r2SCAN+rVV10//rev-vdW-DF2 predicts that SiH3Cl* dissociation to SiH3* and Cl* on the Ni/Si-terminated NiSi(111) surface at a preadsorbed CO coverage of 8.6 nm⁻² (in-plane cell area 1.16 nm²) (remark: the same calculation in rev-vdW-DF2 missed its lab check on clean surfaces' barriers; the surface itself rearranges; the layer rearranges into a higher form than its reference, and a lower one may exist; the barrier may be too high, as the path starts above the reactants' lowest state) has a reverse activation barrier from the separately adsorbed products of 2.63 eV. RPBE//rev-vdW-DF2 gives the reaction SiH3CH3* → SiH2CH3* + H* on Si-terminated NbSi2(10-12) precovered with 6.5 Br per nm² (1.53 nm² cell) (remark: the surface itself rearranges) a reverse activation barrier from the separately adsorbed products of 0.69 eV and an energy of the transition state relative to the gas-phase reactant of 1.40 eV. r2SCAN+rVV10//rev-vdW-DF2 predicts that the dissociation of adsorbed Si2Cl6 into adsorbed SiCl2SiCl3 and adsorbed Cl on the Si-terminated (011) surface of IrSi (b < a < c setting) precovered with 10.2 P per nm² (in-plane cell area 1.57 nm²) (remark: the same calculation in rev-vdW-DF2 missed its lab check on clean surfaces' barriers; the surface itself rearranges; the layer rearranges into a higher form than its reference, and a lower one may exist; an adsorbed state may be short-lived; the saddle has no imaginary mode on a rigid slab; DFT didn't follow the whole path) has a reverse activation barrier from the separately adsorbed products of 0.43 eV. optB88-vdW//rev-vdW-DF2 predicts that the reaction SiH2I2* → SiH2I* + I* on Co/Si-terminated CoSi(100) precovered with 5.1 I per nm² (1.17 nm² cell) (remark: the same calculation in rev-vdW-DF2 missed its lab check on clean surfaces' barriers; the layer rearranges into a higher form than its reference, and a lower one may exist; the search may have missed a lower arrangement of the layer; only an estimate, as no saddle converged) has a reverse activation barrier from the separately adsorbed products of 0.31 eV. rev-vdW-DF2 predicts that NiCl2(a) → NiCl(a) + Cl(a) on Si-terminated NiSi2(111) predosed to a coverage of 7.8 H atoms/nm² (in-plane cell area 1.15 nm²) (remark: this method missed its lab check on clean surfaces' barriers; an adsorbed state may be short-lived; the layer rearranges into a higher form than its reference, and a lower one may exist) has a reverse activation barrier from the separately adsorbed products of 0.78 eV. rev-vdW-DF2 predicts that Si3H8* → SiH3SiHSiH3* + H* on the Ni-terminated (100) surface of δ-Ni2Si (b < a < c setting) with 2.9 PF3/nm² preadsorbed (in-plane cell area 1.05 nm²) (remark: this method missed its lab check on clean surfaces' barriers; the layer rearranges into a higher form than its reference, and a lower one may exist; an adsorbate has partly split) has a reverse activation barrier from the separately adsorbed products of 0.49 eV. RPBE//rev-vdW-DF2 predicts that the reaction AlH(CH3)2* → AlH(CH3)* + CH3* on Al/Ni-terminated NiAl(110) precovered with 2.4 dmap per nm² (1.64 nm² cell, dmap: 1-dimethylamino-2-propoxide) (remark: the layer rearranges into a lower form than its reference; the layer has a lower arrangement that the search missed) has a reverse activation barrier from the separately adsorbed products of 0.56 eV. optB88-vdW//rev-vdW-DF2 gives the decomposition of HCN* to CH* + N* on the Al/Co termination of CoAl(110) in the presence of preadsorbed aluminum (14.3 atoms/nm²) (in-plane cell area 0.91 nm²) (remark: the same calculation in rev-vdW-DF2 missed its lab check on clean surfaces' barriers; the surface itself rearranges) a reverse activation barrier from the separately adsorbed products of 2.66 eV. RPBE//rev-vdW-DF2 gives the reaction W(cyclo[CCHCHCHCHCH])* → W* + cyclo[CCHCHCHCHCH]* on Si-terminated tetragonal WSi2(112) precovered with 14.5 Si per nm² (in-plane cell area 1.24 nm²) (remark: an adsorbed state may be short-lived; the surface itself rearranges; the layer rearranges into a lower form than its reference; the search may have missed a lower arrangement of the layer) a reverse activation barrier from the separately adsorbed products of 1.12 eV. RPBE//rev-vdW-DF2 predicts that the reaction SiHCl3* → SiHCl2* + Cl* on Si-terminated tetragonal MoSi2(112) precovered with 14.5 F per nm² (1.24 nm² cell) (remark: the surface itself rearranges; the layer rearranges into a higher form than its reference, and a lower one may exist; an adsorbed state may be short-lived; the layer has a lower arrangement that the search missed; may include a further rebuilding of the surface) has a reverse activation barrier from the separately adsorbed products of 2.58 eV. rev-vdW-DF2 predicts that the dissociation of adsorbed NH3 into adsorbed NH2 and H on F-precovered Ir(211) (14.6 F atoms per nm²) (in-plane cell area 1.09 nm²) (remark: this method missed its lab check on clean surfaces' barriers; the layer rearranges into a lower form than its reference; the layer rearranges into a higher form than its reference, and a lower one may exist; the layer has a lower arrangement that the search missed; the barrier may be too high, as the path starts above the reactants' lowest state; the surface itself rearranges) has a reverse activation barrier from the separately adsorbed products of 1.38 eV. rev-vdW-DF2 gives the reaction H2* + Cl* → HCl* + H* on Ru/Si-terminated CsCl-type RuSi(110) precovered with 8.2 Cl per nm² (in-plane cell area 0.97 nm²) (remark: this method missed its lab check on clean surfaces' barriers; the surface itself rearranges; the layer rearranges into a lower form than its reference; the layer has a lower arrangement that the search missed; the layer rearranges into a higher form than its reference, and a lower one may exist; the search may have missed a lower arrangement of the layer) a reverse activation barrier from the separately adsorbed products of 0.87 eV.